[r²SCAN] NiRh₄Cu [P4/mmm]: mean atomic volume = 13.0 Å^3/atom
[r²SCAN] ZrPd₆Bi [P4/mmm]: mean atomic volume = 16.6 Å^3/atom